According to ωB97X-D3(BJ), the gas-phase oxidative addition Rh(Me-amd)(CO)2 + CH3OH → RhH(Me-amd)(CH3O)(CO)2 (Me-amd: N,N'-dimethylacetamidinate) (remark: a species has a lower, rearranged form) has a net atomic charge of Rh in the product from Hirshfeld population analysis of 0.42 e.